Calculated properties

Zn2Si2PAs3 (space group C2), +3% biaxial strain in the (001) plane, other dimensions held by PBEsol (remark: doubtful) => static permittivity 15